Relaxed structures from a DFT study of Ba on Sn's site in Zn2SnO4 (P4122)

They can include metastable forms and reference structures, such as a clean host or a free molecule. Learned potentials proposed many of the starting structures, and made any amorphous part.

A periodic cell (BaO160Sn39Zn80, charge -2), relaxed in r2SCAN with forces of up to 0.15 eV/Å left:
280
Lattice="6.133 12.266 -8.6148 6.133 12.266 8.6148 12.266 -6.133 -8.6148" pbc="T T T"
Zn 17.039 6.13 -15.086
O 18.364 7.689 -15.101
O 16.789 3.188 -12.98
O 16.82 6.074 -12.966
O 16.834 9.34 -13.002
Sn 15.324 4.701 -12.921
O 13.823 6.073 -12.863
O 13.871 9.323 -12.858
Zn 18.412 10.89 -12.918
O 19.97 9.365 -12.811
Zn 16.854 7.698 -11.854
O 12.361 10.669 -10.893
O 15.213 10.672 -10.862
Zn 13.636 -0.019 -10.765
Sn 13.694 3.058 -10.771
O 12.324 4.561 -10.821
O 15.182 4.557 -10.849
Zn 13.637 6.125 -10.764
Sn 13.724 9.181 -10.793
Sn 19.834 9.212 -10.754
O 18.462 10.711 -10.809
Zn 19.787 12.275 -10.77
O 12.319 1.566 -10.715
O 15.185 1.577 -10.691
O 12.331 7.694 -10.721
O 15.206 7.696 -10.686
O 18.462 7.705 -10.706
O 18.471 13.842 -10.719
O 21.341 13.857 -10.689
Zn 10.711 4.555 -9.691
Zn 16.828 4.581 -9.695
Zn 10.814 10.625 -9.683
Zn 16.838 10.72 -9.693
O 13.585 -3.115 -8.754
O 7.176 11.973 -8.834
O 13.825 0.068 -8.67
O 13.837 2.929 -8.703
O 13.83 6.194 -8.67
O 7.709 8.986 -8.699
O 13.837 9.068 -8.713
O 13.932 12.33 -8.703
O 19.987 12.334 -8.671
O 19.989 15.199 -8.7
Zn 12.24 -4.75 -8.649
O 10.707 0.048 -8.559
Zn 12.269 1.37 -8.615
Sn 15.325 1.425 -8.627
O 10.711 6.155 -8.554
O 16.827 6.198 -8.563
Sn 9.208 7.52 -8.613
Zn 12.265 7.505 -8.609
Zn 18.397 7.514 -8.609
Sn 15.326 7.574 -8.614
O 16.877 12.34 -8.574
Zn 12.295 13.65 -8.578
Sn 15.379 13.717 -8.645
Zn 18.428 13.652 -8.61
Sn 21.483 13.71 -8.626
O 10.692 2.916 -8.529
O 10.701 8.989 -8.524
O 16.816 9.064 -8.54
O 16.859 15.209 -8.535
O 11.224 11.977 -8.387
Zn 13.814 -1.594 -7.569
Zn 13.756 10.753 -7.553
Zn 7.691 4.553 -7.539
Zn 13.816 4.57 -7.548
Zn 7.584 10.621 -7.539
Zn 19.96 10.72 -7.532
Zn 19.957 16.843 -7.545
O 15.46 1.573 -6.559
O 15.46 7.715 -6.55
O 15.507 13.848 -6.556
O 21.599 13.834 -6.553
O 9.34 -4.555 -6.517
Sn 10.855 -3.079 -6.461
Zn 10.896 -0.007 -6.461
O 9.342 1.571 -6.544
O 12.208 1.565 -6.512
Sn 10.833 3.062 -6.461
Zn 10.889 6.13 -6.452
Zn 17.021 6.139 -6.465
O 6.068 7.693 -6.507
O 9.336 7.687 -6.543
O 12.196 7.685 -6.507
O 18.335 7.71 -6.516
Sn 10.82 9.202 -6.46
Sn 16.954 9.21 -6.472
Zn 17.012 12.273 -6.47
O 18.353 13.841 -6.515
O 12.305 13.856 -6.451
Sn 16.979 15.34 -6.462
Zn 17.016 18.395 -6.463
O 9.349 -1.579 -6.376
O 12.206 -1.56 -6.386
O 9.337 4.544 -6.378
O 12.207 4.56 -6.408
O 15.457 4.552 -6.392
Sn 4.678 9.182 -6.434
O 9.293 10.665 -6.397
O 15.454 10.694 -6.383
O 18.324 10.715 -6.435
Zn 11.039 12.285 -6.367
Sn 10.871 15.325 -6.439
O 15.473 16.817 -6.375
O 18.344 16.841 -6.405
O 21.583 16.804 -6.367
O 12.27 10.609 -6.269
O 6.038 10.671 -6.33
O 12.235 16.865 -6.344
O 9.512 13.826 -6.165
Zn 13.831 1.549 -5.389
Zn 7.691 1.551 -5.389
Zn 7.695 7.687 -5.388
Zn 13.812 7.695 -5.388
Zn 7.742 13.843 -5.355
Zn 19.962 13.827 -5.386
Zn 19.958 19.948 -5.391
Zn 13.893 13.819 -5.348
O 10.71 -0.059 -4.358
O 4.566 3.222 -4.411
O 10.695 3.203 -4.395
O 16.798 3.189 -4.427
O 4.564 6.074 -4.37
O 10.696 6.06 -4.355
O 16.819 6.067 -4.393
O 10.64 9.307 -4.388
O 16.796 9.332 -4.412
O 16.822 12.212 -4.377
O 16.832 15.471 -4.39
O 16.835 18.337 -4.361
O 10.694 18.368 -4.36
Zn 6.154 -1.382 -4.335
Sn 9.212 -1.435 -4.309
O 7.715 -0.063 -4.262
Sn 9.195 4.688 -4.308
Sn 15.329 4.695 -4.317
Zn 6.127 4.756 -4.31
Zn 12.267 4.753 -4.308
O 7.701 6.069 -4.26
O 13.828 6.071 -4.259
O 19.921 9.41 -4.283
Sn 9.185 10.832 -4.325
Sn 15.33 10.824 -4.306
Zn 6.114 10.89 -4.278
Zn 18.401 10.904 -4.332
O 10.735 12.144 -4.276
O 19.975 12.231 -4.256
O 10.747 15.544 -4.323
Sn 9.212 16.974 -4.308
Zn 12.262 17.038 -4.281
Sn 15.338 16.962 -4.303
Zn 18.396 17.021 -4.306
O 13.84 -0.05 -4.244
O 7.712 3.198 -4.234
O 13.841 3.203 -4.228
O 7.697 9.327 -4.217
O 13.858 9.311 -4.193
Zn 12.27 10.83 -4.245
O 7.684 12.197 -4.226
O 13.843 12.198 -4.223
O 13.877 15.465 -4.201
O 19.965 15.475 -4.223
O 13.845 18.339 -4.242
Zn 4.521 1.561 -3.252
Zn 16.78 7.684 -3.258
Zn 10.71 13.838 -3.263
Zn 10.719 1.561 -3.238
Zn 4.566 7.668 -3.219
Zn 10.696 7.68 -3.229
Zn 16.845 13.818 -3.238
Zn 10.727 19.974 -3.235
Zn 16.846 19.961 -3.238
O 2.757 1.554 -2.436
O 18.433 10.728 -2.27
Sn 7.55 3.051 -2.159
Sn 13.711 3.075 -2.155
O 2.932 4.554 -2.236
O 6.196 4.567 -2.229
O 9.057 4.551 -2.245
O 12.327 4.567 -2.211
O 15.203 4.559 -2.244
Zn 7.503 6.121 -2.153
Zn 13.642 6.133 -2.153
O 18.365 7.72 -2.156
Sn 7.562 9.191 -2.154
Sn 19.8 9.189 -2.166
O 6.186 10.695 -2.193
O 9.048 10.677 -2.236
O 12.332 10.687 -2.173
O 15.203 10.675 -2.227
Zn 7.514 12.267 -2.15
O 9.059 16.837 -2.226
O 12.345 16.838 -2.179
O 15.206 16.817 -2.23
Zn 13.655 18.403 -2.153
Zn 7.497 -0.007 -2.143
O 6.173 1.554 -2.127
O 9.072 1.587 -2.098
O 6.189 7.692 -2.098
O 9.052 7.697 -2.066
O 12.313 7.699 -2.101
O 15.165 7.692 -2.052
Sn 13.705 9.192 -2.135
Zn 13.649 12.26 -2.149
O 12.33 13.831 -2.096
O 15.204 13.84 -2.064
O 9.063 13.854 -2.067
Sn 13.707 15.331 -2.145
O 12.339 19.955 -2.102
O 15.209 19.958 -2.067
Sn 13.716 21.467 -2.15
Zn 10.7 4.579 -1.091
Zn 16.91 4.611 -1.068
Zn 10.691 10.71 -1.086
Zn 16.878 10.683 -1.077
Zn 10.707 16.847 -1.086
Zn 4.589 4.532 -1.037
O 7.774 2.936 -0.1
O 7.706 9.055 -0.082
O 13.815 9.057 -0.067
O 7.699 12.327 -0.052
O 7.712 15.199 -0.073
O 13.852 15.176 -0.078
O 13.837 18.423 -0.051
Ba 3.063 1.05 0.007
O 4.565 6.204 0.048
O 7.692 6.182 -0.05
O 13.786 6.195 -0.047
Zn 6.13 7.503 -0.001
Zn 12.238 7.516 -0.008
Sn 9.187 7.557 0.002
Sn 15.292 7.566 0.034
O 13.836 12.318 -0.05
Zn 12.267 13.637 -0.003
Sn 9.198 13.704 0.003
Sn 15.342 13.685 0.002
Zn 12.28 19.766 0.001
O 4.817 3.014 0.148
O 10.686 6.187 0.051
O 16.739 6.183 0.088
O 4.541 9.06 0.065
O 10.672 9.058 0.08
O 16.761 9.061 0.099
O 10.694 12.324 0.053
O 10.689 15.195 0.078
O 10.71 18.462 0.051
O 10.702 21.336 0.099
Zn 7.663 4.552 1.081
Zn 7.696 10.704 1.076
Zn 13.838 10.704 1.085
Zn 4.753 6.115 2.146
O 6.069 7.702 2.094
O 9.335 7.699 2.068
O 12.199 7.695 2.1
Sn 4.679 9.191 2.128
O 9.335 13.849 2.073
O 12.206 13.828 2.092
Sn 10.833 15.334 2.147
O 3.204 4.556 2.241
Sn 10.827 9.195 2.151
O 6.057 10.685 2.169
O 9.339 10.676 2.235
O 12.209 10.692 2.193
Zn 10.881 12.26 2.151
O 9.345 16.831 2.229
O 12.211 16.829 2.199
Zn 10.886 18.39 2.151
Zn 7.689 7.678 3.227
Zn 7.688 13.838 3.273
O 10.698 9.329 4.214
Zn 6.13 10.831 4.243
O 10.715 12.19 4.228
Sn 9.209 10.831 4.326
O 7.662 12.145 4.283
Sn 9.192 16.966 4.314
O 7.756 9.306 4.391
O 6.13 10.607 6.269
O 9.106 10.667 6.4
Zn 7.365 12.279 6.381

A periodic cell (BaO160Sn39Zn80), relaxed in r2SCAN:
280
Lattice="6.133 12.266 -8.6148 6.133 12.266 8.6148 12.266 -6.133 -8.6148" pbc="T T T"
Zn 17.023 6.131 -15.08
O 18.366 7.69 -15.126
O 16.797 3.194 -12.987
O 16.822 6.074 -12.973
O 16.832 9.336 -13.003
Sn 15.321 4.702 -12.917
O 13.824 6.077 -12.861
O 13.866 9.33 -12.852
Zn 18.408 10.889 -12.919
O 19.971 9.355 -12.825
Zn 16.854 7.692 -11.849
O 12.364 10.68 -10.878
O 15.209 10.681 -10.859
Zn 13.637 -0.009 -10.768
Sn 13.696 3.06 -10.77
O 12.324 4.563 -10.82
O 15.185 4.555 -10.847
Zn 13.638 6.125 -10.763
Sn 13.73 9.181 -10.785
Sn 19.836 9.203 -10.76
O 18.461 10.702 -10.819
Zn 19.781 12.269 -10.769
O 12.321 1.565 -10.712
O 15.186 1.571 -10.687
O 12.331 7.701 -10.713
O 15.207 7.696 -10.685
O 18.463 7.699 -10.71
O 18.463 13.834 -10.717
O 21.337 13.852 -10.688
Zn 10.71 4.559 -9.693
Zn 16.831 4.578 -9.695
Zn 10.819 10.595 -9.711
Zn 16.844 10.712 -9.694
O 7.216 12.025 -8.82
Zn 12.21 -4.7 -8.654
O 13.655 -3.156 -8.738
O 13.827 0.054 -8.669
O 13.841 2.921 -8.7
O 13.835 6.191 -8.667
O 7.714 9.01 -8.696
O 13.842 9.065 -8.708
O 13.898 12.329 -8.684
O 19.978 12.327 -8.672
O 19.983 15.194 -8.703
O 10.703 0.051 -8.56
Zn 12.268 1.371 -8.615
Sn 15.328 1.42 -8.622
O 10.713 6.167 -8.552
O 16.832 6.191 -8.559
Sn 9.205 7.52 -8.613
Zn 12.274 7.499 -8.609
Zn 18.401 7.509 -8.61
Sn 15.334 7.567 -8.613
O 16.861 12.33 -8.569
Ba 9.199 13.25 -8.616
Zn 18.42 13.643 -8.61
Zn 12.323 13.699 -8.57
Sn 15.37 13.711 -8.633
Sn 21.475 13.703 -8.622
O 10.693 2.92 -8.531
O 10.694 9.01 -8.528
O 16.818 9.061 -8.536
O 16.846 15.203 -8.536
O 11.183 12.023 -8.403
Zn 13.815 -1.587 -7.56
Zn 7.688 4.558 -7.538
Zn 13.818 4.566 -7.546
Zn 7.584 10.594 -7.513
Zn 13.815 10.721 -7.549
Zn 19.956 10.71 -7.539
Zn 19.951 16.836 -7.544
O 15.467 1.569 -6.553
O 15.498 13.845 -6.552
O 9.344 -4.56 -6.527
Sn 10.845 -3.072 -6.456
Zn 10.895 -0.005 -6.463
O 9.343 1.573 -6.546
O 12.208 1.565 -6.516
Sn 10.835 3.064 -6.462
Zn 10.894 6.131 -6.452
Zn 17.023 6.134 -6.463
O 6.067 7.698 -6.513
O 9.33 7.705 -6.546
O 12.196 7.704 -6.51
O 15.466 7.712 -6.546
O 18.335 7.704 -6.514
Sn 10.814 9.203 -6.466
Sn 16.961 9.206 -6.468
Zn 17.022 12.271 -6.465
O 18.347 13.838 -6.516
O 21.594 13.832 -6.549
O 12.285 13.864 -6.468
Sn 16.975 15.339 -6.461
Zn 17.018 18.396 -6.463
O 9.345 -1.581 -6.376
O 12.21 -1.568 -6.395
O 15.465 4.549 -6.387
O 9.338 4.551 -6.38
O 12.208 4.564 -6.407
Sn 4.67 9.18 -6.441
O 9.299 10.698 -6.412
O 15.462 10.691 -6.38
O 18.33 10.71 -6.424
Sn 10.846 15.334 -6.44
O 15.472 16.819 -6.375
O 18.342 16.839 -6.405
O 21.588 16.813 -6.369
O 12.221 16.852 -6.374
O 6.037 10.678 -6.347
O 12.241 10.659 -6.332
Zn 11.031 12.309 -6.309
O 9.496 13.805 -6.206
Zn 7.695 1.552 -5.395
Zn 13.827 1.55 -5.391
Zn 7.684 7.681 -5.384
Zn 13.819 7.688 -5.392
Zn 7.725 13.842 -5.355
Zn 19.954 13.826 -5.382
Zn 19.957 19.95 -5.39
Zn 13.889 13.828 -5.349
O 10.712 -0.059 -4.362
O 4.562 3.219 -4.403
O 10.691 3.206 -4.394
O 16.821 3.2 -4.409
O 4.563 6.074 -4.367
O 10.695 6.069 -4.362
O 16.83 6.059 -4.375
O 10.656 9.326 -4.402
O 16.8 9.336 -4.403
O 16.827 12.21 -4.367
O 16.827 15.473 -4.389
O 16.834 18.34 -4.361
O 10.698 18.358 -4.362
Zn 6.158 -1.382 -4.337
Sn 9.213 -1.43 -4.31
O 7.712 -0.058 -4.256
Sn 9.195 4.693 -4.311
Sn 15.327 4.696 -4.316
Zn 6.127 4.756 -4.31
Zn 12.264 4.754 -4.308
O 7.696 6.067 -4.255
O 13.83 6.074 -4.258
O 19.929 9.394 -4.268
Sn 9.181 10.834 -4.316
Sn 15.331 10.83 -4.307
Zn 6.109 10.886 -4.276
Zn 18.398 10.899 -4.322
O 10.734 12.148 -4.278
O 19.969 12.222 -4.25
O 10.734 15.528 -4.341
Sn 9.207 16.972 -4.303
Zn 12.264 17.031 -4.29
Sn 15.336 16.966 -4.303
Zn 18.397 17.022 -4.305
O 13.837 -0.054 -4.249
O 7.708 3.197 -4.231
O 13.845 3.202 -4.23
O 7.702 9.331 -4.227
O 13.838 9.327 -4.213
Zn 12.275 10.824 -4.249
O 7.682 12.198 -4.241
O 13.831 12.195 -4.24
O 13.863 15.473 -4.207
O 19.968 15.473 -4.222
O 13.838 18.343 -4.245
Zn 4.54 1.568 -3.261
Zn 16.779 7.686 -3.259
Zn 10.717 1.562 -3.24
Zn 4.567 7.674 -3.219
Zn 10.699 7.685 -3.232
Zn 10.713 13.842 -3.245
Zn 16.846 13.825 -3.235
Zn 10.72 19.966 -3.234
Zn 16.851 19.956 -3.238
O 2.77 1.539 -2.406
Sn 7.556 3.056 -2.163
Sn 13.702 3.067 -2.159
O 2.936 4.547 -2.236
O 6.19 4.561 -2.219
O 9.055 4.55 -2.244
O 12.324 4.566 -2.213
O 15.194 4.558 -2.243
Zn 7.505 6.122 -2.151
Zn 13.636 6.13 -2.155
Sn 7.563 9.191 -2.155
Sn 19.82 9.2 -2.168
O 6.188 10.695 -2.199
O 9.051 10.679 -2.239
O 12.329 10.69 -2.184
O 15.193 10.678 -2.234
O 18.442 10.716 -2.24
Zn 13.646 12.268 -2.151
O 9.058 16.831 -2.229
O 12.337 16.841 -2.189
O 15.199 16.825 -2.23
Zn 13.645 18.404 -2.156
Zn 7.513 0 -2.148
O 6.165 1.555 -2.102
O 9.064 1.579 -2.089
O 6.191 7.691 -2.099
O 9.055 7.702 -2.07
O 12.315 7.7 -2.103
O 15.169 7.699 -2.058
O 18.38 7.731 -2.14
Sn 13.701 9.193 -2.14
Zn 7.514 12.263 -2.147
O 9.064 13.846 -2.072
O 12.329 13.833 -2.098
O 15.2 13.843 -2.069
Sn 13.704 15.334 -2.145
O 12.337 19.975 -2.1
O 15.208 19.974 -2.064
Sn 13.721 21.471 -2.143
Zn 10.7 4.58 -1.09
Zn 16.845 4.588 -1.074
Zn 10.692 10.711 -1.084
Zn 16.851 10.702 -1.083
Zn 10.706 16.843 -1.084
Zn 4.586 4.539 -1.048
O 7.752 2.934 -0.096
O 7.694 6.185 -0.053
O 7.706 9.055 -0.084
O 13.822 9.058 -0.07
O 7.701 12.323 -0.052
O 13.835 12.32 -0.054
O 7.71 15.193 -0.078
O 13.849 15.183 -0.078
O 13.829 18.436 -0.054
O 13.8 6.192 -0.049
Zn 6.131 7.503 -0.001
Zn 12.242 7.515 -0.006
Sn 9.19 7.56 0.001
Sn 15.298 7.567 0.022
Zn 12.267 13.639 -0.003
Sn 9.2 13.701 0.001
Sn 15.338 13.69 -0.001
Zn 12.268 19.767 0
O 4.744 2.973 0.129
O 4.567 6.189 0.052
O 10.69 6.188 0.051
O 16.771 6.189 0.069
O 4.547 9.053 0.068
O 10.678 9.059 0.081
O 16.777 9.064 0.095
O 10.697 12.323 0.053
O 10.688 15.193 0.079
O 10.705 18.46 0.05
O 10.694 21.336 0.094
Zn 7.679 4.568 1.082
Zn 7.697 10.703 1.074
Zn 13.832 10.71 1.081
O 6.073 7.701 2.097
O 9.337 7.705 2.069
O 12.202 7.698 2.1
Sn 4.684 9.189 2.132
Zn 10.884 12.263 2.148
O 9.335 13.844 2.074
O 12.205 13.829 2.095
Sn 10.83 15.333 2.147
Zn 10.884 18.39 2.149
O 3.198 4.548 2.24
Zn 4.756 6.126 2.152
Sn 10.828 9.196 2.152
O 6.063 10.684 2.181
O 9.34 10.68 2.24
O 12.208 10.695 2.202
O 9.34 16.826 2.229
O 12.208 16.831 2.205
Zn 7.693 7.681 3.224
Zn 7.685 13.844 3.247
O 10.695 9.335 4.224
Zn 6.126 10.821 4.248
O 10.716 12.195 4.241
Sn 9.213 10.834 4.318
O 7.662 12.15 4.28
Sn 9.193 16.967 4.305
O 7.741 9.324 4.404
O 6.158 10.66 6.333
Zn 7.366 12.309 6.312
O 9.102 10.698 6.415

A periodic cell (BaO160Sn39Zn80, charge +2, atomic moments summing to 1.8 μB), relaxed in r2SCAN:
280
Lattice="6.133 12.266 -8.6148 6.133 12.266 8.6148 12.266 -6.133 -8.6148" pbc="T T T"
Zn 16.975 6.135 -15.064
O 18.287 7.644 -15.068
O 16.786 3.217 -13.006
O 16.809 6.081 -12.976
O 16.818 9.344 -12.987
Sn 15.301 4.722 -12.916
O 13.804 6.086 -12.866
O 13.857 9.334 -12.853
Zn 18.392 10.906 -12.893
O 19.967 9.356 -12.832
Zn 16.842 7.697 -11.842
O 15.177 4.564 -10.856
O 12.365 10.68 -10.89
O 15.191 10.686 -10.851
Zn 13.641 0.015 -10.797
Sn 13.685 3.073 -10.789
O 12.31 4.57 -10.837
Zn 13.627 6.126 -10.761
Sn 13.722 9.179 -10.789
Sn 19.826 9.2 -10.768
O 18.457 10.705 -10.812
Zn 19.772 12.269 -10.771
O 12.317 1.572 -10.74
O 15.183 1.586 -10.716
O 12.319 7.702 -10.713
O 15.194 7.696 -10.689
O 18.458 7.693 -10.722
O 18.462 13.836 -10.716
O 21.335 13.851 -10.688
Zn 10.7 4.559 -9.713
Zn 16.827 4.588 -9.705
Zn 10.862 10.588 -9.712
Zn 16.831 10.72 -9.698
O 13.809 0.145 -8.695
O 13.844 2.959 -8.72
O 13.826 6.197 -8.665
O 7.766 9.047 -8.687
O 13.83 9.066 -8.706
O 19.953 12.333 -8.673
O 13.772 12.354 -8.685
Zn 12.098 13.664 -8.671
O 19.978 15.199 -8.698
O 10.706 0.072 -8.574
Zn 12.246 1.436 -8.637
Sn 15.339 1.471 -8.649
O 16.825 6.196 -8.573
Sn 9.217 7.502 -8.648
Zn 12.273 7.5 -8.61
Zn 18.396 7.506 -8.628
Sn 15.326 7.569 -8.618
O 16.8 12.332 -8.566
Zn 18.371 13.648 -8.625
Sn 15.29 13.704 -8.609
Sn 21.452 13.698 -8.625
O 10.689 2.932 -8.532
O 10.709 6.154 -8.54
O 10.699 8.998 -8.511
O 16.806 9.065 -8.548
O 16.805 15.185 -8.537
O 10.9 12.075 -8.441
Ba 8.484 12.239 -8.361
Zn 13.794 10.737 -7.567
Zn 19.946 10.704 -7.557
Zn 7.698 4.564 -7.545
Zn 13.821 4.579 -7.541
Zn 19.907 16.835 -7.537
Zn 13.812 -1.185 -7.313
Zn 7.57 9.596 -6.822
O 9.339 1.574 -6.557
O 15.451 1.585 -6.564
O 9.257 7.739 -6.555
O 9.313 -4.55 -6.533
Zn 10.848 0.011 -6.461
O 12.208 1.553 -6.519
Sn 10.838 3.056 -6.458
Zn 17.018 6.134 -6.479
O 12.19 7.671 -6.495
O 15.468 7.707 -6.545
O 18.315 7.709 -6.542
O 6.167 7.836 -6.524
Sn 4.613 9.209 -6.45
Sn 16.947 9.216 -6.487
Zn 17.005 12.279 -6.474
O 15.46 13.838 -6.541
O 18.326 13.843 -6.527
O 21.601 13.83 -6.548
O 12.229 13.858 -6.523
Sn 10.738 15.276 -6.537
Sn 16.938 15.336 -6.47
Zn 16.987 18.399 -6.466
Sn 10.82 -3.069 -6.422
O 9.335 -1.578 -6.369
O 12.174 -1.551 -6.377
O 9.34 4.548 -6.366
O 6.082 4.582 -6.413
O 12.217 4.552 -6.394
O 15.472 4.564 -6.371
Zn 10.885 6.097 -6.45
Sn 10.832 9.166 -6.441
O 9.249 10.572 -6.352
O 6.036 10.688 -6.399
O 12.191 10.685 -6.362
O 15.442 10.692 -6.393
O 18.324 10.71 -6.429
Zn 10.992 12.315 -6.402
O 9.409 13.692 -6.382
O 12.149 16.802 -6.408
O 15.439 16.82 -6.384
O 18.31 16.838 -6.411
O 21.575 16.858 -6.387
Zn 7.69 1.549 -5.396
Zn 13.818 1.577 -5.372
Zn 13.827 7.682 -5.392
Zn 13.816 13.839 -5.385
Zn 19.922 13.839 -5.388
Zn 19.917 19.964 -5.374
Zn 7.721 13.838 -5.338
Zn 7.706 7.55 -5.24
O 10.695 -0.054 -4.354
O 4.535 3.203 -4.41
O 10.705 3.182 -4.388
O 16.856 3.224 -4.391
O 4.6 6.105 -4.425
O 10.684 6.057 -4.364
O 10.679 9.313 -4.378
O 16.805 9.347 -4.413
O 16.832 12.207 -4.368
O 10.684 15.473 -4.414
O 16.807 15.481 -4.399
Zn 12.251 16.974 -4.351
O 16.812 18.347 -4.372
O 10.706 18.35 -4.356
Zn 6.147 -1.369 -4.342
Sn 9.197 -1.423 -4.299
O 7.699 -0.056 -4.261
O 13.84 -0.057 -4.262
Sn 9.212 4.645 -4.284
Zn 6.116 4.699 -4.294
Sn 15.351 4.706 -4.302
Zn 12.277 4.752 -4.308
O 16.88 6.06 -4.337
O 19.981 9.364 -4.319
Sn 9.211 10.827 -4.273
Zn 12.279 10.838 -4.272
Sn 15.322 10.847 -4.326
Zn 6.093 10.91 -4.274
Zn 18.399 10.902 -4.338
O 10.731 12.168 -4.346
O 13.818 12.206 -4.259
O 19.967 12.219 -4.277
Sn 9.22 16.968 -4.282
Sn 15.315 16.972 -4.315
Zn 18.375 17.032 -4.318
O 13.806 18.342 -4.262
O 7.709 3.175 -4.224
O 13.865 3.215 -4.218
O 7.691 5.99 -4.2
O 13.852 6.08 -4.244
O 7.707 9.314 -4.249
O 13.838 9.332 -4.224
O 7.69 12.174 -4.244
O 13.837 15.477 -4.221
O 19.962 15.486 -4.243
Zn 16.74 7.717 -3.29
Zn 10.714 13.842 -3.256
Zn 16.831 13.837 -3.251
Zn 4.471 1.546 -3.181
Zn 10.695 1.546 -3.208
Zn 4.571 7.692 -3.243
Zn 10.697 7.66 -3.214
Zn 10.714 19.96 -3.243
Zn 16.851 19.956 -3.246
O 2.976 4.574 -2.303
Sn 19.935 9.211 -2.275
O 15.197 10.687 -2.253
Zn 7.503 0.004 -2.159
Sn 7.537 3.041 -2.153
Sn 13.702 3.069 -2.152
O 9.056 4.522 -2.227
O 6.18 4.552 -2.222
O 12.326 4.567 -2.211
O 15.214 4.559 -2.231
Zn 13.632 6.132 -2.158
Sn 7.551 9.181 -2.154
O 6.184 10.687 -2.215
O 9.051 10.664 -2.226
O 12.323 10.706 -2.206
O 18.501 10.679 -2.232
Zn 13.648 12.285 -2.168
Sn 13.691 15.349 -2.154
O 9.055 16.828 -2.221
O 15.183 16.839 -2.242
O 12.317 16.853 -2.222
Zn 13.619 18.424 -2.194
O 2.734 1.45 -2.14
O 6.143 1.548 -2.122
O 9.037 1.56 -2.073
Zn 7.499 6.097 -2.118
O 6.183 7.683 -2.116
O 9.042 7.692 -2.074
O 12.325 7.702 -2.105
O 18.406 7.809 -2.12
Sn 13.696 9.208 -2.148
Zn 7.503 12.258 -2.147
O 9.06 13.842 -2.096
O 12.323 13.842 -2.112
O 15.19 13.855 -2.081
O 12.333 20.046 -2.101
O 15.193 19.991 -2.085
Sn 13.735 21.519 -2.135
O 15.186 7.718 -2.038
Zn 10.696 4.56 -1.077
Zn 16.844 4.579 -1.08
Zn 10.705 10.699 -1.07
Zn 16.855 10.767 -1.128
Zn 10.71 16.843 -1.084
Zn 4.593 4.533 -1.04
O 1.774 3.474 -0.168
Zn 18.08 7.7 -0.203
O 7.695 2.926 -0.095
O 13.794 6.181 -0.057
O 7.693 9.048 -0.089
O 13.803 9.079 -0.077
O 7.706 12.327 -0.064
O 13.838 12.325 -0.07
O 7.713 15.185 -0.089
O 13.846 15.197 -0.088
O 13.812 18.449 -0.073
Zn 12.248 19.771 -0.05
O 4.542 6.198 0.043
O 7.67 6.179 -0.043
O 10.675 6.184 0.046
O 16.822 6.234 0.046
Zn 6.118 7.505 -0.004
Zn 12.216 7.509 -0.021
Sn 9.172 7.551 0.003
Sn 15.236 7.579 0.043
O 10.706 12.32 0.039
Zn 12.269 13.638 -0.015
Sn 9.215 13.698 -0.033
Sn 15.331 13.704 -0.015
O 4.649 2.933 0.059
O 10.669 9.046 0.069
O 4.554 9.071 0.062
O 16.746 9.123 0.104
O 10.701 15.197 0.063
O 10.709 18.476 0.058
O 10.684 21.337 0.089
O 1.378 2.393 0.548
Zn 7.63 4.543 1.085
Zn 7.699 10.704 1.058
Zn 13.825 10.734 1.087
O 9.361 13.844 2.033
Zn 4.758 6.117 2.142
O 6.058 7.701 2.099
O 9.319 7.714 2.069
O 12.191 7.693 2.084
Sn 4.676 9.192 2.132
Sn 10.827 9.195 2.136
O 6.053 10.686 2.144
Zn 10.889 12.271 2.143
O 12.214 13.834 2.08
Sn 10.845 15.334 2.133
Zn 10.923 18.408 2.124
O 9.341 10.674 2.226
O 12.2 10.7 2.199
O 9.35 16.83 2.19
O 3.186 4.574 2.265
Zn 7.707 13.87 3.106
Zn 7.677 7.685 3.225
O 7.688 12.167 4.14
O 10.69 9.328 4.212
Zn 6.15 10.81 4.184
O 10.694 12.215 4.248
Sn 9.22 17.009 4.243
Sn 9.233 10.823 4.301
O 7.696 9.372 4.409
Zn 7.354 12.453 6.019
O 9.117 10.705 6.407
O 6.316 10.85 6.562
